MnZn3 (I4/mmm) was studied in r2SCAN meta-GGA, where its ΔH_f equals -0.08 eV atom⁻¹.

Within r2SCAN meta-GGA, AlCm3S6 (Cmc21) is found to have a calculated band gap of 2.41 eV.

Within r2SCAN+rVV10, C₁₆H₁₆N₄O₆S₂ (#2) is found to have a mean Bader atomic volume of carbon of 10.5 Å3, a mean Bader atomic volume of hydrogen of 4.8 Å3, a mean Bader atomic volume of oxygen of 17.5 Å3, a mean Bader atomic volume of nitrogen of 13.7 Å3 and a mean Bader atomic volume of sulfur of 5.1 Å3.

Within r2SCAN+rVV10 shifted to the HSE06 gap, K₄NaCuAs₂ (#194) is found to have a calculated excess of the optical onset over the energy gap of 0.72 eV and a photon energy hν at the 10 per micron onset of direct absorption of 1.99 eV.

Within r2SCAN meta-GGA, BaMgZn (#12) is found to have a free-carrier plasma energy without interband screening of 3.31 eV, a smallest eigenvalue of the unscreened plasma frequency tensor of 2.40 eV, a lowest-energy plasmon of 9.00 eV, a quasi-static Q_LSPR (−ε_1/ε_2) at 633 nm of 0.23, a solar absorptance of an opaque sample of 42 % and a visible light transmission (VLT) through a 10 nm film of 32 %.

Within r2SCAN meta-GGA, NiZnAl₄ (#141) is found to have a Ni-3d N(E_F) per eV per Ni atom of 0.21, a Zn-3d N(E_F) per eV per Zn atom of 0.010 and an Al-3p N(E_F) per eV per Al atom of 0.30.

MnRhAu₂ (#119) was studied in r2SCAN meta-GGA, where its unscreened plasma frequency equals 3.64 eV, its √⟨v_F²⟩ equals 3.74 ×10⁵ m/s, its ρλ equals 14.7 ×10⁻¹⁶ Ω m², its smallest principal plasma frequency equals 2.99 eV, its largest principal plasma frequency equals 3.93 eV and its resistivity × MFP along the best axis equals 13.1 ×10⁻¹⁶ Ω m².

Within r2SCAN meta-GGA, Ta₆Ru₅Pd (#71) is found to have a D(E_F) with spin-orbit interaction of 0.80 per eV per atom.

Within r2SCAN+rVV10, Sr2Ag3InSb4 (P-4m2) is found to have a 450 nm reflectance of 48 %, a 550 nm reflectance of 47 %, a 633 nm reflectance of 41 % and a 650 nm reflectance of 40 %.

Within r2SCAN meta-GGA, UCo₂ (#227) is found to have a CIELAB lightness L* of 83, a CIELAB red-green coordinate a* of 2, a b* of 0.00 and a chroma C* of 2.

Ti₆V₂Mo (#2) was studied in r2SCAN meta-GGA, where its largest sphere-integrated spin magnetic moment equals 1.61 Bohr magnetons.

Ni₂IrSb (#123) was studied in r2SCAN meta-GGA, where its unscreened plasma frequency equals 3.73 eV, its √⟨v_F²⟩ equals 3.92 ×10⁵ m/s, its ρλ equals 14.4 ×10⁻¹⁶ Ω m², its smallest principal plasma frequency equals 2.75 eV, its largest principal plasma frequency equals 4.13 eV and its resistivity × MFP along the best axis equals 12.2 ×10⁻¹⁶ Ω m².